Calculated properties

| compound | space group | method | result |
|---|---|---|---|
| vanadium copper gallium carbide (V4CuGaC2) | P-6m2, hexagonal | r2SCAN | 11 component of the elastic stiffness tensor in Voigt notation 338 GPa; 12 component of the elastic stiffness tensor in Voigt notation 120 GPa; 13 component of the elastic stiffness tensor in Voigt notation 124 GPa; 33 component of the elastic stiffness tensor in Voigt notation 311 GPa; 44 component of the elastic stiffness tensor in Voigt notation 90.4 GPa |
| ordered Sc2Mg0.5Zn2.5 | P4/mmm, tetragonal | r2SCAN | volume 18.2 Å3/atom |